DFT results

amorphous InGaZnO4 of low density (5.53 g/cm³), O atom (neighbours Ga at 1.85 Å (which has 3 O), Zn at 1.94 Å (4 O), In at 2.12 Å (6 O); 2.89 Å from the defect) at an O vacancy (charge 0; the missing O was bonded to 1 In, 1 Ga and 1 Zn; nearest metals Ga at 1.6 Å, In at 1.8 Å, Zn at 1.9 Å, Zn at 3.1 Å and Zn at 3.1 Å) / HSE06 on r2SCAN geometries (remark: such values missed their lab check; a learned potential made the glass; includes a lasting rearrangement of the glass; the sign means little, as η is near 1) / oxygen-17 quadrupolar coupling C_Q: 4.46 MHz / quadrupole asymmetry parameter η: 0.90
dissociation of B(OH)2⁺ into B(OH)⁺ and OH in the gas phase / ωB97M-V//ωB97X-D3(BJ) (remark: not checked against measurements) / reaction energy for dissociation at 0 K: 7.16 eV